DFT results

1. As2Hg3P3Sb (Cm, #8): optB88-vdW mean atomic volume 28 Å3/atom
2. Cd6HgS6Se (R3m, #160): Stillinger-Weber (force field) B_0 61 GPa
3. YAlO3 (R-3c), -1.2% biaxial strain in the (0001) plane: DFT (PBEsol) (remark: without LO-TO splitting) maximum zone-center phonon frequency (no LO-TO splitting) 788 cm^-1
4. AlSnZr6 (P4/mmm, #123): DFT (PBEsol) mean atomic volume 21 Å3/atom
5. CaCuLaPd (F-43m, #216): DFT (PBEsol) C44 25.12 GPa, direction-averaged Drude plasma frequency 4.544 eV, product of resistivity and electron mean free path, averaged over directions 12.43 10⁻¹⁶ Ω m², Poisson's ratio ν_H in the Hill approximation 0.328, isotropic aggregate V_P 3.850 km/s, transverse elastic wave velocity in the polycrystal 1.946 km/s
6. Hf2ZrPbO8 (I-4): r2SCAN meta-GGA (remark: doubtful: two programs disagree under PBEsol) hole conductivity effective mass (directional harmonic mean) 3.498 m0
7. NSc2 (R-3m, #166): r2SCAN meta-GGA electrical resistivity at 300 K 46 uOhm cm
8. BaAu2Ga2 (I4/mmm): SevenNet-0 (machine-learned potential) mean atomic volume 24 Å3/atom
9. FRbSnTe2 (P21/m, #11): r2SCAN meta-GGA density 5.122 g/cm^3, mean NN distance 2.596 Å, cell length a 8.517 Å, lattice constant b 4.313 Å, length of lattice vector c 8.656 Å, conventional unit cell angle β 102.7 °
10. AgSn (Amm2, #38): r2SCAN meta-GGA formation energy per atom 0.2 eV/atom
11. LaRh2Si2P (I4/mmm): HSE06 hybrid DFT (remark: without LO-TO splitting) maximum zone-center phonon frequency (no LO-TO splitting) 438 cm^-1
12. AcKSe2 (R-3m, #166), biaxially strained by -2% in the (0001) plane: r2SCAN+D3(BJ) calculated E_g^dir 2.966 eV
13. CdI2-type PdTe2, -2% [11-20] uniaxial strain: SevenNet-l3i5 (machine-learned potential) lowest q = 0 optical phonon frequency ν_opt (minus sign if imaginary) 71.15 cm^-1
14. ordered Mg0.5Zn0.5Se (P-4m2, #115): LAK mean atomic volume 25 Å3/atom
15. AgAu2Mo (P4/mmm, #123): DFT (PBEsol) formation energy per atom 0.1 eV/atom
16. In2LuN4Sc (R-3m, #166): DD-RSH-CAM calculated E_g^dir 2.884 eV
17. MgZn3Sn4As8 (P1): r2SCAN meta-GGA hole conductivity effective mass (directional harmonic mean) 0.111 m0
18. ordered In0.5Al0.5As0.5Sb0.5 (Pmm2, #25): DFT (PBEsol) mean atomic volume 28 Å3/atom
19. Al4Co3Ni (Im-3m, #229): r2SCAN meta-GGA (remark: without LO-TO splitting) maximum zone-center phonon frequency (no LO-TO splitting) 389 cm^-1
20. Hf2N4VZr (Pmm2, #25): r2SCAN meta-GGA density of states N(E) averaged over approximately E_F ± 0.2 eV 0.449 states/eV per atom
21. AlO3Sc (P21/m, #11), biaxially strained by +1.5% in the (100) plane: DFT (PBEsol) energy relative to the unstrained structure 3.938 meV atom⁻¹, average in-plane normal stress (+ tensile, − compressive) 3.538 GPa
22. ordered Ga0.25Al0.75As0.75Sb0.25 (P3m1, #156), biaxially strained by -2.4% in the (0001) plane: rMGGAC (remark: doubtful: the run may have ended in a false, metastable or unconverged electronic or spin state) calculated E_g^dir 1.697 eV
23. AlIrTiZn (F-43m, #216), -1% [111] uniaxial strain: r2SCAN meta-GGA mean atomic volume 14 Å3/atom
24. HfMgO5Si (Cc, #9): MACE-MPA-0 (machine-learned potential) lowest q = 0 optical phonon frequency ν_opt (minus sign if imaginary) 96.92 cm^-1